Simulation summary

binary-encounter-Bethe (BEB) theory on Hartree-Fock orbitals with an ωB97M-V threshold gives gaseous SeMePh (name: methyl(phenyl)selenium) (remark: not checked against measurements) an ionization rate constant Kiz for Maxwellian electrons at Te = 2 eV of 1e-15 m³/s, an ionization rate constant Kiz for Maxwellian electrons at Te = 3 eV of 6.2e-15 m³/s, an ionization rate constant Kiz for Maxwellian electrons at Te = 5 eV of 3.3e-14 m³/s and an ionization rate constant Kiz for Maxwellian electrons at Te = 10 eV of 1.5e-13 m³/s.
binary-encounter-Bethe (BEB) theory on G0W0 levels//ωB97X-D3(BJ) gives gaseous Cu(nacnac)(NH3) (name: ammine(N,N'-dimethyl-2,4-pentanediiminato)copper) (remark: not checked against measurements) an ionization rate constant Kiz for Maxwellian electrons at Te = 2 eV of 2.6e-15 m³/s, an ionization rate constant Kiz for Maxwellian electrons at Te = 3 eV of 1.3e-14 m³/s, an ionization rate constant Kiz for Maxwellian electrons at Te = 5 eV of 5.8e-14 m³/s and an ionization rate constant Kiz for Maxwellian electrons at Te = 10 eV of 2.5e-13 m³/s.
binary-encounter-Bethe (BEB) theory on G0W0 levels//ωB97X-D3(BJ) gives gaseous Sn(NH2)2 (name: diamidotin) (remark: not checked against measurements) an ionization rate constant Kiz for Maxwellian electrons at Te = 2 eV of 5.8e-16 m³/s, an ionization rate constant Kiz for Maxwellian electrons at Te = 3 eV of 3.8e-15 m³/s, an ionization rate constant Kiz for Maxwellian electrons at Te = 5 eV of 2e-14 m³/s and an ionization rate constant Kiz for Maxwellian electrons at Te = 10 eV of 8.7e-14 m³/s.
binary-encounter-Bethe (BEB) theory on G0W0 levels//ωB97X-D3(BJ) predicts that gaseous HfCl3(OSiMe3) (name: trichloro(trimethylsiloxo)hafnium) (remark: not checked against measurements) has an ionization rate constant Kiz for Maxwellian electrons at Te = 2 eV of 4.3e-16 m³/s, an ionization rate constant Kiz for Maxwellian electrons at Te = 3 eV of 4.5e-15 m³/s, an ionization rate constant Kiz for Maxwellian electrons at Te = 5 eV of 3.4e-14 m³/s and an ionization rate constant Kiz for Maxwellian electrons at Te = 10 eV of 1.9e-13 m³/s.